Computed values

InGa7Se8 (space group P3m1) (+3.6% shear strain between [1-100] and [0001]) was studied in RPBE+D3, where its mean electron effective mass equals 0.13 m_e.
Within GLLB-SC, GeSeSnTe (space group Pmn2_1) (uniaxial strain ε = +0.75% along [100]) (remark: doubtful) is found to have a mean electron effective mass of 0.24 m_e.
pyrite-type AlHO2 (uniaxial strain ε = +0.8% along [001]) was studied in SCAN, where its mean electron effective mass equals 0.38 m_e.
InAl6PAs6 (space group Imm2) was studied in DFT (r2SCAN), where its mean electron effective mass equals 0.37 m_e.
ordered In0.5Al0.5N (space group P3m1) was studied in DFT (r2SCAN), where its mean electron effective mass equals 0.17 m_e.
ordered Cd0.25Zn0.75Se (space group Cm) (external pressure of 12 GPa) was studied in PBE+D3(BJ), where its mean electron effective mass equals 0.11 m_e.
YGaAl2N4 (space group C2/m) was studied in LAK (remark: doubtful: it relaxed to a cell whose proportions differ from the given one's by over 8%), where its mean electron effective mass equals 0.28 m_e.
sulvanite-type copper tantalum selenide (space group P-43m) (uniaxial strain ε = +2.4% along [111]) was studied in LDA+U, where its mean electron effective mass equals 0.97 m_e.
Within PBEsol+D3, Sn2GeSiO8 (space group I-4) (+0.75% biaxial strain in the (100) plane) is found to have a mean electron effective mass of 0.19 m_e.
Within mBJ, α-O8P2Sr3 (space group R-3m) (under biaxial strain of +1.6% in the (0001) plane) is found to have a mean electron effective mass of 2.24 m_e.
Within revPBE+D3(BJ), lithium nitride hydride (space group I4_1/a) (under biaxial strain of +2% in the (100) plane) is found to have a mean electron effective mass of 0.60 m_e.
HfS3SeZr (space group P3m1) (uniaxial strain ε = +2% along [0001]) was studied in r2SCAN+rVV10, where its mean electron effective mass equals 0.57 m_e.
Within DFT (r2SCAN), Cd2SeTe2Zn (space group Imm2) (under biaxial strain of +1% in the (100) plane) is found to have a mean electron effective mass of 0.09 m_e.
Within DFT-LDA, PbZrO3 (space group Amm2) (+2% biaxial strain in the (001) plane) is found to have a mean electron effective mass of 0.32 m_e.
Within GLLB-SC, β-quartz silicon dioxide (under biaxial strain of -1% in the (0001) plane) is found to have a mean electron effective mass of 0.56 m_e. In experiments on SiO2 (amorphous), the electron mass is 0.5 m_e (film, tunnelling effective mass, thermally grown thin oxide, Fowler-Nordheim tunnelling).
Within PBE+D3(BJ), MoSSe (space group P-6m2) is found to have a mean electron effective mass of 0.64 m_e.
Within GFN1-xTB (tight binding), ordered W0.5Mo0.5S2 (space group P-6m2) (under biaxial strain of +1.5% in the (0001) plane) (remark: doubtful: it relaxed to a cell whose proportions differ from the given one's by over 8%) is found to have a mean electron effective mass of 0.80 m_e.
Within DFT (PBEsol), SnSiO4 (space group P21) (-0.75% uniaxial strain along [001]) is found to have a mean electron effective mass of 0.59 m_e.
AlInN4Sc2 (space group Pmmm) (external pressure of 15 GPa) was studied in DFT (PBE), where its mean electron effective mass equals 0.26 m_e.
Within DFT (PBEsol), ordered Ge0.75Si0.25O2 (space group C2) (uniaxial strain ε = +3% along [100]) is found to have a mean electron effective mass of 0.53 m_e.
Al2GaN4Sc (space group P-42m) was studied in DFT-LDA, where its mean electron effective mass equals 0.33 m_e.
ordered Mo0.25W0.75S2 (space group Imm2) (under biaxial strain of +1.6% in the (001) plane) was studied in PBE+D3(BJ) (remark: doubtful), where its mean electron effective mass equals 0.61 m_e.
Al2MgO6Zr (space group P4/mmm) was studied in DFT (PBE), where its mean electron effective mass equals 0.67 m_e.
BST50 (space group P4/mmm) (uniaxial strain ε = +2.4% along [100]) was studied in DFT (PBE), where its mean electron effective mass equals 0.58 m_e.
Within DFT (r2SCAN), InN3SiZn (space group Cc) (under biaxial strain of +1.2% in the (001) plane) is found to have a mean electron effective mass of 0.24 m_e.
Within DFT-LDA, ordered BeI1.25Br0.75 (space group P1) (remark: doubtful) is found to have a mean electron effective mass of 0.46 m_e.
Within DFT (r2SCAN), Hf3N4O6Ti3 (space group Cm) ((001) biaxial strain, ε∥ = +2.4%, ε⊥ = 0) is found to have a mean electron effective mass of 1.38 m_e.
ScGe2SbSe5 (space group P3m1) was studied in GLLB-SC (remark: doubtful), where its mean electron effective mass equals 0.35 m_e.
Within DFT-LDA, GaNbO6Sr2 (space group P4/mmm) (remark: doubtful) is found to have a mean electron effective mass of 0.40 m_e.
lanthanum scandate (space group P3m1) was studied in DFT-LDA, where its mean electron effective mass equals 0.94 m_e.
Within DFT (PBEsol), GeNNaO (space group Pca2_1) is found to have a mean electron effective mass of 0.33 m_e.
orthorhombic potassium thioantimonate (under biaxial strain of +2% in the (001) plane) was studied in DFT (PBE), where its mean electron effective mass equals 0.57 m_e.